Relaxed structures from a DFT study of S at the coincidence interface of Ru(0001) with bcc Ta(110)

They can include metastable forms and reference structures, such as a clean host or a free molecule. Learned potentials proposed many of the starting structures, and made any amorphous part.

A periodic cell (Ru83STa40), relaxed in r2SCAN with the first 22 atoms held:
124
Lattice="-4.0563 7.0257 0 -6.7605 -7.0257 0 -0.5443 -0.341 24.4468" pbc="T T T"
Ta -5.84 -5.061 20.402
Ta -8.843 -3.606 20.443
Ta -6.482 -2.196 20.449
Ta -9.472 -0.865 20.43
Ta -4.063 -0.865 20.43
Ta -7.08 0.648 20.432
Ta -1.671 0.648 20.432
Ta -4.488 1.965 20.402
Ta -7.491 3.42 20.443
Ta -5.131 4.83 20.449
Ru -6.695 -4.581 22.696
Ru -5.197 -2.349 22.712
Ru -7.977 -2.241 22.729
Ru -2.569 -2.241 22.729
Ru -9.255 0.135 22.736
Ru -3.846 0.135 22.736
Ru -7.994 2.344 22.735
Ru -2.585 2.344 22.735
Ru -5.344 2.445 22.696
Ru -3.846 4.677 22.712
Ru -6.494 -0.021 22.759
Ru -1.085 -0.021 22.759
Ru -6.049 -5.843 0.429
Ru -7.432 -3.503 0.422
Ru -4.72 -3.525 0.413
Ru -8.767 -1.157 0.42
Ru -6.048 -1.191 0.427
Ru -3.358 -1.156 0.419
Ru -7.381 1.161 0.443
Ru -4.696 1.183 0.429
Ru -1.971 1.162 0.444
Ru -6.081 3.524 0.422
Ru -3.368 3.501 0.412
Ru -4.696 5.835 0.425
Ru -6.067 -4.285 2.535
Ru -7.417 -1.953 2.527
Ru -4.701 -1.96 2.526
Ru -2.007 -1.952 2.527
Ru -8.763 0.389 2.53
Ru -6.053 0.384 2.532
Ru -3.35 0.39 2.532
Ru -0.642 0.382 2.534
Ru -7.418 2.73 2.529
Ru -4.715 2.74 2.532
Ru -2.009 2.73 2.531
Ru -3.349 5.068 2.524
Ru -6.068 -5.856 4.67
Ru -7.422 -3.517 4.68
Ru -4.715 -3.514 4.677
Ru -8.77 -1.173 4.68
Ru -6.063 -1.179 4.66
Ru -3.363 -1.182 4.666
Ru -7.432 1.175 4.657
Ru -4.714 1.171 4.67
Ru -2.007 1.171 4.667
Ru -6.071 3.507 4.677
Ru -3.359 3.512 4.673
Ru -4.71 5.852 4.674
Ru -6.068 -4.299 6.814
Ru -7.404 -1.955 6.81
Ru -4.712 -1.954 6.824
Ru -2.001 -1.966 6.802
Ru -8.777 0.387 6.821
Ru -6.122 0.378 6.768
Ru -3.345 0.361 6.802
Ru -0.677 0.395 6.813
Ru -7.434 2.733 6.828
Ru -4.714 2.746 6.814
Ru -2.016 2.736 6.831
Ru -3.364 5.076 6.811
S -4.772 1.095 8.531
Ru -6.102 -5.874 8.928
Ru -7.407 -3.517 8.92
Ru -4.739 -3.495 8.94
Ru -3.303 -1.26 8.946
Ru -8.754 -1.204 8.907
Ru -6.051 -1.134 8.95
Ru -2.033 1.194 8.943
Ru -6.098 3.519 8.946
Ru -3.352 3.562 8.949
Ru -4.719 5.861 8.929
Ru -7.483 1.178 8.961
Ru -7.318 -2.05 11.05
Ru -6.06 -4.371 11.079
Ru -4.696 -1.88 11.093
Ru -8.879 0.317 11.053
Ru -3.487 0.349 11.102
Ru -0.778 0.454 11.087
Ru -4.714 2.564 11.077
Ru -7.47 2.772 11.082
Ru -2.058 2.78 11.076
Ru -5.943 4.969 11.081
Ru -3.334 5.144 11.063
Ru -6.291 0.424 11.281
Ta -3.635 4.048 13.33
Ta -7.39 -4.286 13.354
Ta -4.978 -2.956 13.366
Ta -8.006 -1.436 13.361
Ta -2.61 -1.445 13.368
Ta -10.834 -0.146 13.382
Ta -8.41 1.337 13.373
Ta -2.961 1.314 13.367
Ta -6.036 2.735 13.353
Ta -5.402 -0.125 13.457
Ta -5.908 -4.991 15.728
Ta -8.867 -3.61 15.717
Ta -6.459 -2.194 15.735
Ta -9.422 -0.793 15.723
Ta -1.55 0.598 15.747
Ta -4.549 2.03 15.725
Ta -7.515 3.412 15.73
Ta -5.1 4.824 15.731
Ta -3.998 -0.796 15.751
Ta -6.977 0.608 15.764
Ta -7.382 -4.318 18.049
Ta -4.976 -2.899 18.071
Ta -7.936 -1.517 18.07
Ta -2.522 -1.519 18.075
Ta -10.925 -0.093 18.066
Ta -5.517 -0.088 18.076
Ta -8.476 1.313 18.075
Ta -3.066 1.311 18.074
Ta -6.027 2.71 18.052
Ta -3.621 4.127 18.066

A periodic cell (Ru84STa40), relaxed in r2SCAN with the first 22 atoms held:
125
Lattice="-4.0563 7.0257 0 -6.7605 -7.0257 0 -0.5443 -0.341 24.4468" pbc="T T T"
Ta -5.84 -5.061 20.402
Ta -8.843 -3.606 20.443
Ta -6.482 -2.196 20.449
Ta -9.472 -0.865 20.43
Ta -4.063 -0.865 20.43
Ta -7.08 0.648 20.432
Ta -1.671 0.648 20.432
Ta -4.488 1.965 20.402
Ta -7.491 3.42 20.443
Ta -5.131 4.83 20.449
Ru -6.695 -4.581 22.696
Ru -5.197 -2.349 22.712
Ru -7.977 -2.241 22.729
Ru -2.569 -2.241 22.729
Ru -9.255 0.135 22.736
Ru -3.846 0.135 22.736
Ru -7.994 2.344 22.735
Ru -2.585 2.344 22.735
Ru -5.344 2.445 22.696
Ru -3.846 4.677 22.712
Ru -6.494 -0.021 22.759
Ru -1.085 -0.021 22.759
Ru -6.026 -5.836 0.421
Ru -7.409 -3.495 0.416
Ru -4.697 -3.519 0.408
Ru -6.023 -1.185 0.419
Ru -8.742 -1.148 0.412
Ru -3.334 -1.149 0.413
Ru -7.356 1.168 0.436
Ru -4.673 1.19 0.422
Ru -1.948 1.169 0.437
Ru -6.056 3.53 0.415
Ru -3.344 3.507 0.408
Ru -4.67 5.842 0.419
Ru -6.025 -4.275 2.52
Ru -7.373 -1.94 2.516
Ru -4.658 -1.948 2.514
Ru -1.962 -1.939 2.513
Ru -8.717 0.402 2.521
Ru -6.008 0.393 2.523
Ru -3.307 0.402 2.52
Ru -0.6 0.394 2.525
Ru -7.373 2.741 2.522
Ru -1.965 2.741 2.519
Ru -4.672 2.751 2.52
Ru -3.307 5.079 2.516
Ru -6.001 -5.837 4.655
Ru -7.356 -3.499 4.66
Ru -4.651 -3.498 4.658
Ru -8.707 -1.157 4.656
Ru -5.999 -1.158 4.65
Ru -3.295 -1.156 4.654
Ru -7.353 1.185 4.656
Ru -4.646 1.189 4.652
Ru -1.945 1.186 4.658
Ru -6.002 3.529 4.657
Ru -3.299 3.529 4.662
Ru -4.648 5.87 4.659
Ru -5.99 -4.276 6.8
Ru -7.331 -1.936 6.789
Ru -4.627 -1.93 6.789
Ru -8.689 0.402 6.788
Ru -5.986 0.414 6.784
Ru -3.277 0.404 6.791
Ru -0.58 0.417 6.796
Ru -7.337 2.758 6.793
Ru -4.636 2.756 6.794
Ru -1.937 2.757 6.803
Ru -5.972 5.09 6.796
Ru -3.279 5.101 6.802
Ru -5.967 -5.841 8.905
Ru -7.34 -3.492 8.905
Ru -4.628 -3.48 8.879
Ru -8.65 -1.168 8.894
Ru -5.969 -1.159 8.882
Ru -3.231 -1.165 8.89
Ru -7.345 1.216 8.886
Ru -4.603 1.204 8.884
Ru -1.93 1.199 8.907
Ru -5.979 3.529 8.922
Ru -3.287 3.556 8.898
Ru -4.614 5.901 8.92
Ru -5.944 0.432 10.911
Ru -7.323 -6.49 11.048
Ru -5.96 -4.285 11.003
Ru -4.578 -1.888 11.002
Ru -8.668 0.393 10.988
Ru -3.296 0.353 11.026
Ru -4.588 2.72 11.043
Ru -7.387 2.804 11.049
Ru -1.987 2.783 11.048
Ru -7.222 -2.009 11.072
Ru -9.994 -1.88 11.061
Ru -5.857 5.046 11.067
S -7.159 0.539 12.907
Ta -6.115 2.632 13.339
Ta -7.564 -4.287 13.361
Ta -5.105 -2.961 13.357
Ta -2.653 -1.626 13.404
Ta -8.21 -1.534 13.389
Ta -5.133 -0.343 13.355
Ta -3.032 1.29 13.37
Ta -9.161 1.45 13.379
Ta -3.73 3.984 13.357
Ta -4.37 6.693 13.383
Ta -7.084 0.558 15.702
Ta -4.63 1.935 15.733
Ta -7.615 3.336 15.738
Ta -6.065 -4.994 15.839
Ta -8.975 -3.649 15.762
Ta -6.556 -2.204 15.758
Ta -4.051 -0.884 15.815
Ta -9.535 -0.82 15.758
Ta -1.658 0.545 15.783
Ta -5.175 4.745 15.771
Ta -7.441 -4.331 18.087
Ta -5.022 -2.923 18.088
Ta -2.567 -1.558 18.096
Ta -7.985 -1.524 18.073
Ta -10.97 -0.114 18.09
Ta -5.575 -0.118 18.08
Ta -8.514 1.281 18.084
Ta -3.122 1.266 18.083
Ta -6.078 2.662 18.05
Ta -3.669 4.094 18.082

A periodic cell (Ru83STa40), relaxed in r2SCAN with the first 22 atoms held:
124
Lattice="-4.0563 7.0257 0 -6.7605 -7.0257 0 -0.5443 -0.341 24.4468" pbc="T T T"
Ta -5.84 -5.061 20.402
Ta -8.843 -3.606 20.443
Ta -6.482 -2.196 20.449
Ta -9.472 -0.865 20.43
Ta -4.063 -0.865 20.43
Ta -7.08 0.648 20.432
Ta -1.671 0.648 20.432
Ta -4.488 1.965 20.402
Ta -7.491 3.42 20.443
Ta -5.131 4.83 20.449
Ru -6.695 -4.581 22.696
Ru -5.197 -2.349 22.712
Ru -7.977 -2.241 22.729
Ru -2.569 -2.241 22.729
Ru -9.255 0.135 22.736
Ru -3.846 0.135 22.736
Ru -7.994 2.344 22.735
Ru -2.585 2.344 22.735
Ru -5.344 2.445 22.696
Ru -3.846 4.677 22.712
Ru -6.494 -0.021 22.759
Ru -1.085 -0.021 22.759
Ru -6.058 -5.836 0.427
Ru -7.441 -3.495 0.421
Ru -4.729 -3.519 0.414
Ru -8.775 -1.151 0.421
Ru -6.058 -1.183 0.426
Ru -3.369 -1.151 0.423
Ru -7.389 1.168 0.446
Ru -4.706 1.19 0.428
Ru -1.982 1.167 0.446
Ru -6.09 3.53 0.424
Ru -3.377 3.506 0.413
Ru -4.705 5.843 0.43
Ru -6.084 -4.275 2.537
Ru -7.43 -1.942 2.537
Ru -4.72 -1.948 2.53
Ru -2.025 -1.941 2.531
Ru -8.776 0.402 2.533
Ru -6.069 0.392 2.538
Ru -3.369 0.401 2.534
Ru -0.661 0.394 2.536
Ru -7.435 2.739 2.533
Ru -4.733 2.749 2.535
Ru -2.025 2.741 2.529
Ru -3.368 5.078 2.527
Ru -6.092 -5.839 4.668
Ru -7.449 -3.501 4.679
Ru -4.739 -3.498 4.689
Ru -8.797 -1.157 4.678
Ru -6.091 -1.156 4.68
Ru -3.389 -1.158 4.68
Ru -7.444 1.184 4.685
Ru -4.74 1.187 4.679
Ru -2.043 1.185 4.674
Ru -6.094 3.522 4.687
Ru -3.392 3.526 4.677
Ru -4.742 5.869 4.674
Ru -6.093 -4.279 6.81
Ru -7.45 -1.937 6.817
Ru -4.751 -1.933 6.825
Ru -2.045 -1.942 6.812
Ru -8.812 0.412 6.808
Ru -6.111 0.407 6.826
Ru -3.401 0.402 6.83
Ru -0.71 0.418 6.811
Ru -7.464 2.748 6.836
Ru -4.744 2.744 6.831
Ru -2.053 2.752 6.818
Ru -3.409 5.084 6.806
Ru -6.141 -5.839 8.908
Ru -7.46 -3.505 8.923
Ru -4.755 -3.483 8.94
Ru -8.818 -1.15 8.861
Ru -3.384 -1.171 8.921
Ru -7.488 1.183 8.949
Ru -4.775 1.166 8.938
Ru -2.081 1.23 8.942
Ru -6.101 3.506 8.927
Ru -3.4 3.553 8.935
Ru -4.774 5.895 8.907
Ru -6.133 -1.144 8.955
S -7.019 -2.32 10.918
Ru -8.888 0.332 11.013
Ru -6.002 5.017 11.027
Ru -3.419 5.188 11.028
Ru -4.71 -1.866 11.128
Ru -3.457 0.365 11.078
Ru -0.795 0.466 11.086
Ru -4.7 2.681 11.083
Ru -7.462 2.791 11.092
Ru -5.988 -4.419 11.16
Ru -6.178 0.524 11.162
Ru -2.062 2.888 11.191
Ta -7.878 -1.521 13.086
Ta -7.303 -4.362 13.41
Ta -4.835 -3.001 13.41
Ta -2.529 -1.425 13.381
Ta -10.753 -0.141 13.369
Ta -5.34 -0.137 13.418
Ta -8.312 1.248 13.35
Ta -2.96 1.346 13.378
Ta -5.986 2.735 13.366
Ta -3.556 4.085 13.359
Ta -5.839 -5.029 15.732
Ta -8.826 -3.637 15.723
Ta -6.427 -2.216 15.68
Ta -9.343 -0.831 15.667
Ta -3.967 -0.815 15.741
Ta -6.92 0.581 15.742
Ta -4.514 2.021 15.74
Ta -7.457 3.392 15.744
Ta -5.047 4.823 15.731
Ta -1.509 0.59 15.756
Ta -7.357 -4.33 18.046
Ta -4.956 -2.908 18.064
Ta -7.912 -1.532 18.052
Ta -2.499 -1.519 18.075
Ta -10.894 -0.1 18.059
Ta -5.502 -0.104 18.063
Ta -8.452 1.295 18.07
Ta -3.049 1.3 18.079
Ta -6.006 2.707 18.058
Ta -3.596 4.123 18.064

A slab (Ru84STa40), relaxed in r2SCAN with the first 22 atoms held:
125
Lattice="-4.0563 7.0257 0 -6.7605 -7.0257 0 0 0 34.99" pbc="T T F"
Ta -5.84 -5.061 13.443
Ta -4.488 1.965 13.443
Ta -6.482 -2.196 13.49
Ta -9.472 -0.865 13.47
Ta -4.063 -0.865 13.47
Ta -7.08 0.648 13.472
Ta -1.671 0.648 13.472
Ta -7.491 3.42 13.483
Ta -2.083 3.42 13.483
Ta -5.131 4.83 13.49
Ru -6.695 -4.581 15.737
Ru -5.344 2.445 15.737
Ru -5.197 -2.349 15.753
Ru -7.977 -2.241 15.77
Ru -2.569 -2.241 15.77
Ru -6.494 -0.021 15.8
Ru -1.085 -0.021 15.8
Ru -9.255 0.135 15.776
Ru -3.846 0.135 15.776
Ru -7.994 2.344 15.776
Ru -2.585 2.344 15.776
Ru -3.846 4.677 15.753
S -5.112 4.814 4.816
Ta -6.052 2.727 6.443
Ta -4.168 6.898 6.443
Ta -7.398 -4.325 6.491
Ta -4.99 -2.94 6.517
Ta -7.934 -1.48 6.523
Ta -2.648 -1.463 6.476
Ta -5.526 -0.099 6.489
Ta -8.492 1.302 6.465
Ta -3.082 1.303 6.53
Ta -3.515 4.068 6.471
Ta -5.912 -5.024 8.746
Ta -3.484 -3.617 8.748
Ta -7.008 0.603 8.746
Ta -5.11 4.814 8.743
Ta -6.462 -2.211 8.781
Ta -9.441 -0.804 8.754
Ta -4.054 -0.795 8.795
Ta -1.584 0.592 8.76
Ta -4.575 2.013 8.76
Ta -2.11 3.4 8.791
Ta -7.38 -4.333 11.097
Ta -4.976 -2.896 11.107
Ta -7.949 -1.526 11.108
Ta -2.532 -1.517 11.111
Ta -5.539 -0.091 11.115
Ta -0.12 -0.107 11.102
Ta -8.488 1.305 11.104
Ta -3.079 1.304 11.104
Ta -6.04 2.708 11.084
Ta -3.634 4.121 11.11
Ru -6.587 -6.182 17.916
Ru -5.257 -3.866 17.904
Ru -7.969 -3.841 17.912
Ru -9.304 -1.495 17.91
Ru -6.585 -1.531 17.915
Ru -3.895 -1.496 17.911
Ru -7.917 0.821 17.933
Ru -5.235 0.844 17.916
Ru -2.509 0.821 17.933
Ru -6.617 3.184 17.913
Ru -3.905 3.16 17.904
Ru -5.234 5.495 17.916
Ru -6.601 -4.624 20.021
Ru -7.949 -2.289 20.017
Ru -5.237 -2.296 20.016
Ru -2.541 -2.289 20.017
Ru -6.585 0.045 20.026
Ru -1.177 0.045 20.026
Ru -9.294 0.053 20.022
Ru -3.886 0.053 20.022
Ru -7.949 2.392 20.02
Ru -5.249 2.401 20.021
Ru -2.541 2.392 20.019
Ru -3.885 4.73 20.016
Ru -6.592 -6.193 22.156
Ru -7.947 -3.853 22.162
Ru -5.243 -3.851 22.161
Ru -9.299 -1.509 22.158
Ru -6.592 -1.511 22.156
Ru -3.89 -1.509 22.158
Ru -7.945 0.831 22.157
Ru -5.24 0.833 22.156
Ru -2.536 0.831 22.157
Ru -6.594 3.173 22.162
Ru -3.891 3.174 22.161
Ru -5.24 5.515 22.156
Ru -6.594 -4.631 24.306
Ru -7.945 -2.29 24.304
Ru -5.241 -2.289 24.304
Ru -2.537 -2.29 24.304
Ru -9.297 0.052 24.304
Ru -6.593 0.052 24.304
Ru -3.888 0.052 24.304
Ru -1.185 0.052 24.304
Ru -7.946 2.394 24.304
Ru -5.242 2.394 24.305
Ru -2.537 2.394 24.304
Ru -3.889 4.737 24.304
Ru -6.594 -6.193 26.437
Ru -7.946 -3.851 26.439
Ru -5.241 -3.851 26.437
Ru -9.298 -1.508 26.439
Ru -6.593 -1.51 26.439
Ru -3.889 -1.508 26.439
Ru -7.946 0.833 26.44
Ru -5.242 0.833 26.437
Ru -2.538 0.833 26.439
Ru -6.594 3.175 26.439
Ru -3.889 3.174 26.437
Ru -5.241 5.516 26.439
Ru -6.594 -4.631 28.482
Ru -7.946 -2.29 28.483
Ru -5.242 -2.289 28.483
Ru -2.538 -2.29 28.483
Ru -9.3 0.051 28.483
Ru -6.595 0.051 28.482
Ru -3.892 0.052 28.483
Ru -1.187 0.051 28.482
Ru -7.946 2.393 28.483
Ru -5.242 2.394 28.482
Ru -2.538 2.393 28.483
Ru -3.89 4.737 28.483

A slab (Ru84STa40), relaxed in r2SCAN with the first 22 atoms held:
125
Lattice="-4.0563 7.0257 0 -6.7605 -7.0257 0 0 0 34.99" pbc="T T F"
Ta -5.84 -5.061 13.443
Ta -4.488 1.965 13.443
Ta -6.482 -2.196 13.49
Ta -9.472 -0.865 13.47
Ta -4.063 -0.865 13.47
Ta -7.08 0.648 13.472
Ta -1.671 0.648 13.472
Ta -7.491 3.42 13.483
Ta -2.083 3.42 13.483
Ta -5.131 4.83 13.49
Ru -6.695 -4.581 15.737
Ru -5.344 2.445 15.737
Ru -5.197 -2.349 15.753
Ru -7.977 -2.241 15.77
Ru -2.569 -2.241 15.77
Ru -6.494 -0.021 15.8
Ru -1.085 -0.021 15.8
Ru -9.255 0.135 15.776
Ru -3.846 0.135 15.776
Ru -7.994 2.344 15.776
Ru -2.585 2.344 15.776
Ru -3.846 4.677 15.753
Ta -7.412 -4.319 6.499
Ta -4.973 -2.914 6.499
Ta -7.948 -1.505 6.504
Ta -2.54 -1.505 6.504
Ta -5.511 -0.104 6.498
Ta -0.103 -0.104 6.499
Ta -8.49 1.303 6.501
Ta -3.082 1.303 6.502
Ta -6.059 2.707 6.499
Ta -3.621 4.111 6.499
Ta -5.919 -5.018 8.765
Ta -3.484 -3.614 8.759
Ta -6.462 -2.211 8.764
Ta -9.44 -0.806 8.764
Ta -4.032 -0.806 8.764
Ta -7.001 0.597 8.764
Ta -1.593 0.597 8.765
Ta -4.566 2.008 8.765
Ta -2.132 3.411 8.759
Ta -5.11 4.815 8.764
Ta -7.392 -4.325 11.09
Ta -4.983 -2.902 11.107
Ta -7.942 -1.518 11.109
Ta -2.534 -1.518 11.108
Ta -5.527 -0.098 11.108
Ta -0.119 -0.098 11.109
Ta -8.489 1.305 11.11
Ta -3.081 1.305 11.111
Ta -6.04 2.7 11.09
Ta -3.631 4.124 11.106
Ru -6.587 -6.181 17.915
Ru -5.257 -3.866 17.905
Ru -7.97 -3.842 17.912
Ru -9.303 -1.495 17.911
Ru -6.586 -1.531 17.918
Ru -3.895 -1.495 17.91
Ru -7.917 0.821 17.934
Ru -5.234 0.844 17.916
Ru -2.509 0.821 17.933
Ru -6.618 3.184 17.903
Ru -3.905 3.16 17.905
Ru -5.235 5.495 17.916
Ru -6.601 -4.625 20.021
Ru -7.95 -2.29 20.017
Ru -5.237 -2.296 20.012
Ru -2.541 -2.29 20.021
Ru -6.584 0.044 20.023
Ru -1.178 0.044 20.027
Ru -9.295 0.053 20.023
Ru -3.884 0.053 20.024
Ru -7.948 2.392 20.022
Ru -5.25 2.402 20.025
Ru -2.541 2.39 20.02
Ru -3.884 4.73 20.012
Ru -6.593 -6.192 22.156
Ru -7.947 -3.856 22.16
Ru -5.242 -3.854 22.165
Ru -9.299 -1.509 22.156
Ru -6.593 -1.513 22.154
Ru -3.889 -1.509 22.162
Ru -7.946 0.831 22.161
Ru -5.238 0.834 22.159
Ru -2.536 0.831 22.16
Ru -6.595 3.173 22.151
Ru -3.89 3.172 22.165
Ru -5.241 5.515 22.162
Ru -6.593 -4.632 24.31
Ru -7.945 -2.29 24.296
Ru -5.242 -2.289 24.287
Ru -2.536 -2.292 24.307
Ru -6.593 0.05 24.287
Ru -3.89 0.049 24.315
Ru -1.184 0.049 24.312
Ru -9.294 0.052 24.306
Ru -7.942 2.395 24.308
Ru -5.243 2.394 24.309
Ru -2.539 2.395 24.311
Ru -3.888 4.737 24.289
Ru -6.591 -6.191 26.435
Ru -7.944 -3.85 26.436
Ru -5.238 -3.851 26.439
Ru -9.292 -1.507 26.436
Ru -6.601 -1.514 26.434
Ru -3.883 -1.511 26.444
Ru -7.945 0.832 26.441
Ru -5.244 0.835 26.441
Ru -2.538 0.833 26.432
Ru -6.594 3.175 26.42
Ru -3.893 3.173 26.442
Ru -5.245 5.512 26.448
Ru -6.571 -4.619 28.483
Ru -7.952 -2.304 28.481
Ru -5.279 -2.269 28.472
Ru -6.597 0.005 28.471
Ru -1.198 0.045 28.479
Ru -9.298 0.059 28.483
Ru -3.88 0.058 28.486
Ru -8.03 2.347 28.545
Ru -5.159 2.349 28.547
Ru -2.557 2.387 28.481
Ru -3.853 4.752 28.476
Ru -2.532 -2.196 28.552
S -6.597 3.168 30.146

A slab (Ru83STa40), relaxed in r2SCAN with the first 22 atoms held:
124
Lattice="-4.0563 7.0257 0 -6.7605 -7.0257 0 0 0 34.99" pbc="T T F"
Ta -5.84 -5.061 13.443
Ta -4.488 1.965 13.443
Ta -6.482 -2.196 13.49
Ta -9.472 -0.865 13.47
Ta -4.063 -0.865 13.47
Ta -7.08 0.648 13.472
Ta -1.671 0.648 13.472
Ta -7.491 3.42 13.483
Ta -2.083 3.42 13.483
Ta -5.131 4.83 13.49
Ru -6.695 -4.581 15.737
Ru -5.344 2.445 15.737
Ru -5.197 -2.349 15.753
Ru -7.977 -2.241 15.77
Ru -2.569 -2.241 15.77
Ru -6.494 -0.021 15.8
Ru -1.085 -0.021 15.8
Ru -9.255 0.135 15.776
Ru -3.846 0.135 15.776
Ru -7.994 2.344 15.776
Ru -2.585 2.344 15.776
Ru -3.846 4.677 15.753
S -6.467 -2.219 4.816
Ta -7.405 -4.299 6.442
Ta -5.521 -0.129 6.444
Ta -4.866 -2.958 6.471
Ta -8.056 -1.462 6.476
Ta -2.525 -1.48 6.523
Ta -0.117 -0.099 6.489
Ta -8.49 1.303 6.53
Ta -3.084 1.301 6.465
Ta -6.046 2.7 6.491
Ta -3.637 4.086 6.517
Ta -6.462 -2.211 8.743
Ta -1.599 0.603 8.746
Ta -4.56 2.001 8.746
Ta -2.132 3.409 8.748
Ta -5.928 -5.013 8.76
Ta -9.462 -0.795 8.795
Ta -4.032 -0.805 8.755
Ta -6.993 0.591 8.76
Ta -7.518 3.4 8.791
Ta -5.11 4.815 8.781
Ta -7.392 -4.317 11.084
Ta -4.986 -2.904 11.109
Ta -7.941 -1.517 11.111
Ta -2.541 -1.526 11.108
Ta -5.528 -0.107 11.102
Ta -0.13 -0.09 11.115
Ta -8.488 1.305 11.104
Ta -3.079 1.304 11.104
Ta -6.028 2.692 11.097
Ta -3.624 4.13 11.107
Ru -6.588 -6.182 17.917
Ru -5.257 -3.865 17.905
Ru -7.97 -3.84 17.908
Ru -9.302 -1.495 17.905
Ru -6.588 -1.532 17.911
Ru -3.895 -1.495 17.912
Ru -7.917 0.822 17.934
Ru -5.235 0.845 17.917
Ru -2.509 0.82 17.935
Ru -6.618 3.184 17.913
Ru -3.905 3.16 17.905
Ru -5.234 5.496 17.916
Ru -6.601 -4.624 20.018
Ru -7.95 -2.29 20.03
Ru -5.238 -2.296 20.013
Ru -2.542 -2.29 20.015
Ru -6.587 0.044 20.024
Ru -1.177 0.045 20.028
Ru -9.294 0.053 20.019
Ru -3.888 0.054 20.022
Ru -7.952 2.391 20.023
Ru -5.25 2.402 20.022
Ru -2.541 2.394 20.017
Ru -3.884 4.73 20.013
Ru -6.592 -6.192 22.155
Ru -7.946 -3.853 22.159
Ru -5.244 -3.852 22.177
Ru -9.299 -1.508 22.156
Ru -6.594 -1.512 22.155
Ru -3.89 -1.509 22.157
Ru -7.946 0.83 22.172
Ru -5.242 0.834 22.155
Ru -2.538 0.831 22.156
Ru -6.596 3.172 22.161
Ru -3.891 3.174 22.174
Ru -5.242 5.515 22.154
Ru -6.602 -4.629 24.302
Ru -7.946 -2.29 24.313
Ru -5.248 -2.283 24.303
Ru -2.541 -2.291 24.295
Ru -9.299 0.042 24.3
Ru -6.593 0.042 24.304
Ru -3.892 0.05 24.301
Ru -1.185 0.05 24.306
Ru -7.947 2.392 24.31
Ru -5.242 2.393 24.301
Ru -2.531 2.401 24.3
Ru -3.883 4.74 24.3
Ru -6.602 -6.199 26.431
Ru -7.94 -3.815 26.438
Ru -5.247 -3.847 26.433
Ru -9.259 -1.521 26.445
Ru -3.879 -1.503 26.44
Ru -7.945 0.824 26.434
Ru -5.238 0.839 26.431
Ru -2.537 0.834 26.419
Ru -6.596 3.168 26.432
Ru -3.888 3.178 26.431
Ru -5.256 5.508 26.43
Ru -6.635 -1.532 26.453
Ru -6.576 -4.684 28.458
Ru -5.22 -2.277 28.459
Ru -2.541 -2.293 28.475
Ru -1.211 0.035 28.467
Ru -9.341 0.086 28.462
Ru -6.563 0.072 28.464
Ru -3.856 0.095 28.47
Ru -7.934 2.397 28.492
Ru -5.267 2.361 28.482
Ru -2.534 2.364 28.456
Ru -3.902 4.768 28.453
